SevenNet-l3i5 (machine-learned potential) run on LiUN2 [I41/amd, no. 141], (001) surface, d_slab = 13.8 Å finished: E_surf = 0.63 J m⁻²